Computed values

r2SCAN + a Boltzmann size-effect model run on Al5Ni2Zr (I4/mmm), (101) single crystal, transport along [010], fully diffuse surface scattering (p = 0) (remark: not checked against measurements; its bulk resistivity comes from a calculation that missed its lab check) finished: resistivity of a 5 nm wide square wire at 295 K = 34.1 μΩ·cm, resistivity of a 10 nm wide square wire at 295 K = 22.6 μΩ·cm, resistivity of a 20 nm wide square wire at 295 K = 16.6 μΩ·cm
r2SCAN + a Boltzmann size-effect model run on beta-MoB, (111) surface orientation, in-plane transport direction orthogonal to [10-1], no grain boundaries, purely diffuse surface scattering (remark: not checked against measurements; its bulk resistivity comes from a calculation that missed its lab check) finished: resistivity of a 5 nm wide square wire at 295 K = 28.8 μΩ·cm, resistivity of a 10 nm wide square wire at 295 K = 20.3 μΩ·cm, resistivity of a 20 nm wide square wire at 295 K = 16.2 μΩ·cm
r2SCAN + a Boltzmann size-effect model run on Rh2Si (Pnma), (011) top surface, current along [100], single crystal with fully diffuse surfaces (remark: not checked against measurements; its bulk resistivity comes from a calculation that missed its lab check) finished: resistivity of a 5 nm wide square wire at 295 K = 91.8 μΩ·cm, resistivity of a 10 nm wide square wire at 295 K = 75.7 μΩ·cm, resistivity of a 20 nm wide square wire at 295 K = 67.7 μΩ·cm
r2SCAN + a Boltzmann size-effect model run on L10 ZnPt, (110) surface orientation, in-plane transport direction orthogonal to [001], no grain boundaries, purely diffuse surface scattering (remark: not checked against measurements; its bulk resistivity comes from a calculation that missed its lab check) finished: resistivity of a 5 nm wide square wire at 295 K = 30.8 μΩ·cm, resistivity of a 10 nm wide square wire at 295 K = 17.3 μΩ·cm, resistivity of a 20 nm wide square wire at 295 K = 10.4 μΩ·cm
r2SCAN + a Boltzmann size-effect model run on MgZn2-type CdCu2, (10-10) single crystal, transport along [-12-10], fully diffuse surface scattering (p = 0) (remark: not checked against measurements; its bulk resistivity comes from a calculation that missed its lab check) finished: resistivity of a 5 nm wide square wire at 295 K = 18.5 μΩ·cm, resistivity of a 10 nm wide square wire at 295 K = 12.7 μΩ·cm, resistivity of a 20 nm wide square wire at 295 K = 9.63 μΩ·cm
r2SCAN + a Boltzmann size-effect model run on Ni2LiSi (Fm-3m), (111) surface orientation, in-plane transport direction orthogonal to [10-1], no grain boundaries, purely diffuse surface scattering (remark: not checked against measurements; its bulk resistivity comes from a calculation that missed its lab check) finished: resistivity of a 5 nm wide square wire at 295 K = 19.3 μΩ·cm, resistivity of a 10 nm wide square wire at 295 K = 13.0 μΩ·cm, resistivity of a 20 nm wide square wire at 295 K = 9.69 μΩ·cm
r2SCAN + a Boltzmann size-effect model run on Os2LuSi2 (I4/mmm), (110) surface orientation, in-plane transport direction orthogonal to [1-11], no grain boundaries, purely diffuse surface scattering (remark: not checked against measurements; its bulk resistivity comes from a calculation that missed its lab check) finished: resistivity of a 5 nm wide square wire at 295 K = 44.9 μΩ·cm, resistivity of a 10 nm wide square wire at 295 K = 32.1 μΩ·cm, resistivity of a 20 nm wide square wire at 295 K = 25.9 μΩ·cm
r2SCAN + a Boltzmann size-effect model run on CuMg2 (Fddd), top-surface normal (010), J in the surface plane, J ⊥ [100], single crystal, p = 0, cell setting a < b < c (remark: not checked against measurements; its bulk resistivity comes from a calculation that missed its lab check) finished: resistivity of a 5 nm wide square wire at 295 K = 47.5 μΩ·cm, resistivity of a 10 nm wide square wire at 295 K = 27.3 μΩ·cm, resistivity of a 20 nm wide square wire at 295 K = 17.1 μΩ·cm
r2SCAN + a Boltzmann size-effect model run on rocksalt HfN (Fm-3m), (111) surface orientation, in-plane transport direction orthogonal to [10-1], no grain boundaries, purely diffuse surface scattering (remark: not checked against measurements; its bulk resistivity comes from a calculation that missed its lab check) finished: resistivity of a 5 nm wide square wire at 295 K = 28.5 μΩ·cm, resistivity of a 10 nm wide square wire at 295 K = 21.5 μΩ·cm, resistivity of a 20 nm wide square wire at 295 K = 18.2 μΩ·cm
PBEsol + a Boltzmann size-effect model run on L12 Pd3Sc, single-crystalline, specularity parameter p = 0, average over crystal orientations (remark: not checked against measurements; its bulk resistivity comes from a calculation that missed its lab check) finished: resistivity of a 5 nm wide square wire at 295 K = 38.2 μΩ·cm, resistivity of a 10 nm wide square wire at 295 K = 25.5 μΩ·cm, resistivity of a 20 nm wide square wire at 295 K = 18.6 μΩ·cm, resistivity of a 50 nm wide square wire at 295 K = 14.3 μΩ·cm